monoclinic LaMo₂SbO₉ (space group #15) | r2SCAN meta-GGA | lanthanum 5d occupation number per atom: 1.0 | normalized first moment of the occupied La 5d projected density of states about the VBM: -3.29 eV | lanthanum 4f occupation number per atom: 0.2 | normalized first moment of the occupied La 4f projected density of states about the VBM: -2.31 eV | molybdenum 4d occupation number per atom: 3.4 | normalized first moment of the occupied Mo 4d projected density of states about the VBM: -4.17 eV
monoclinic Sb(SeO₃)F (space group #11) | r²SCAN+rVV10 | antimony 5s occupation number per atom: 1.6 | normalized first moment of the occupied Sb 5s projected density of states about the VBM: -5.62 eV | antimony 5p occupation number per atom: 1.3 | normalized first moment of the occupied Sb 5p projected density of states about the VBM: -4.12 eV | selenium 4p occupation number per atom: 2.1 | normalized first moment of the occupied Se 4p projected density of states about the VBM: -5.16 eV
C13H17N3O4 (space group P-1) | r²SCAN+rVV10 | nitrogen 2p occupation number per atom: 3.1 | normalized first moment of the occupied N 2p projected density of states about the VBM: -6.14 eV
tetragonal Ti₂MnNiIr₂Ga₂ (space group #115) | r2SCAN meta-GGA | titanium 3d occupation number per atom: 2.9 | occupied Ti 3d band centre relative to E_F: -2.63 eV | manganese 3d occupation number per atom: 5.6 | occupied Mn 3d band centre relative to E_F: -3.15 eV | nickel 3d occupation number per atom: 8.8 | occupied Ni 3d band centre relative to E_F: -2.42 eV
C8H3Cl2CuNO4 (space group P21/c) | r²SCAN+rVV10 | copper 3d occupation number per atom: 9.2 | normalized first moment of the occupied Cu 3d projected density of states about the VBM: -2.64 eV | carbon 2p occupation number per atom: 2.3 | normalized first moment of the occupied C 2p projected density of states about the VBM: -5.79 eV | oxygen 2p occupation number per atom: 4.6 | normalized first moment of the occupied O 2p projected density of states about the VBM: -4.72 eV
orthorhombic LaNi (space group #62) | r2SCAN meta-GGA | lanthanum 5d occupation number per atom: 2.4 | occupied La 5d band centre relative to E_F: -1.91 eV | lanthanum 4f occupation number per atom: 0.2 | occupied La 4f band centre relative to E_F: -1.52 eV | nickel 3d occupation number per atom: 8.9 | occupied Ni 3d band centre relative to E_F: -1.74 eV
Co5Pt6Cu (space group Cmmm) | r2SCAN meta-GGA | cobalt 3d occupation number per atom: 7.6 | occupied Co 3d band centre relative to E_F: -2.80 eV | platinum 5d occupation number per atom: 9.0 | occupied Pt 5d band centre relative to E_F: -3.68 eV | copper 3d occupation number per atom: 9.7 | occupied Cu 3d band centre relative to E_F: -2.60 eV
LuCrO4 (space group I4122) | r²SCAN+U | lutetium 5d occupation number per atom: 1.1 | normalized first moment of the occupied Lu 5d projected density of states about the VBM: -4.71 eV | lutetium 4f occupation number per atom: 14 | normalized first moment of the occupied Lu 4f projected density of states about the VBM: -3.42 eV | chromium 3d occupation number per atom: 3.9 | normalized first moment of the occupied Cr 3d projected density of states about the VBM: -4.94 eV